Simulation summary

[PBEsol on HSE06 geometries] hafnon (HfSiO₄), complex formed by a B-for-Si substitution and a F-for-O substitution, charge +1, spin 1/2, about Cs symmetry, nucleus: O with 1 B at 1.43 Å and 2 Hf at 2.38 to 2.50 Å, with the most spin: ¹⁷O hyperfine coupling (Axx + Ayy + Azz)/3 = -20.8 MHz, anisotropic ¹⁷O hyperfine coupling constant b (A∥ = a + 2b) = -70.4 MHz, ¹⁷O nuclear quadrupole coupling e²Qq/h = -4.23 MHz, integrated spin magnetization in the atom's Voronoi volume = 0.467 electrons